Compound & Space group & Theory & Density of states N(E) averaged over approximately E_F ± 0.2 eV [states/eV per atom] \\
\hline
Au5Nb & #65 & TM & 0.862 \\